{"compound": "Ni5PbAs", "space_group": "P4/mmm", "method": "DFT-PBEsol", "formation energy [eV/atom]": -0.06}
{"compound": "orthorhombic K2MgI4 (potassium magnesium iodide)", "space_group": "No. 65", "method": "DFT (r2SCAN)", "formation energy [eV/atom]": -1.60}
{"compound": "tetragonal intermetallic Ti6Fe2Co3Ir", "space_group": "No. 107", "system": "(110) plane strained biaxially by -4.5%", "method": "rev-vdW-DF2", "DOS within ~0.4 eV of E_F [states/eV per atom]": 1.017, "near-E_F spin polarization [%]": 2.35, "largest local spin magnetic moment μ_spin [μB]": 0.207}
{"compound": "tetragonal AgIn2AsS2", "space_group": "No. 119", "method": "PET-MAD-S 1.6+D3(BJ) (machine-learned potential)", "V/N [Å3/atom]": 25.4}
{"compound": "trigonal Ir5Ni2Si2Ge2", "space_group": "No. 156", "method": "PET-OMat-S (machine-learned potential)", "wavenumber of the lowest-lying optical phonon at the Brillouin zone centre (negative if imaginary) [cm-1]": 21.79}
{"compound": "cubic Cs2CuTlF6 (cesium copper thallium fluoride)", "space_group": "No. 225", "system": "in the unit cell of Rb2CuTlF6", "method": "PBEsol+DMFT", "largest screened d-shell local moment in the paramagnetic phase [μB]": 0.785, "maximum equal-time d-shell moment [μB]": 0.988}
{"compound": "triclinic C8H12P4", "space_group": "No. 2", "system": "under 1.5 GPa pressure", "method": "B1WC", "theoretical minimum direct band gap [eV]": 2.949}
{"compound": "orthorhombic TaTe3Se", "space_group": "No. 40", "method": "DFT-PBEsol", "bulk modulus K [GPa]": 42}
{"compound": "orthorhombic AgAuO2 (silver gold oxide)", "space_group": "No. 63", "method": "DFT (r2SCAN)", "DOS within ~0.2 eV of E_F [states/eV per atom]": 0.080}
{"compound": "trigonal NaAlW2O8 (sodium aluminum tungsten oxide)", "space_group": "No. 164", "method": "DFT (LDA)", "V/N [Å3/atom]": 13.4}
{"compound": "tetragonal Hf2Ir2Co2InGa", "space_group": "No. 115", "method": "DFT (r2SCAN)", "formation energy [eV/atom]": -0.49}
{"compound": "TlMnF6", "space_group": "R-3", "method": "PBEsol+U", "largest local spin magnetic moment μ_spin [μB]": 3.243}